SCAN gives Th3ScAs4 (Pm-3m) (remark: doubtful) an energy of mixing from ThAs and ScAs in the Fm-3m structure of 67.80 meV/atom.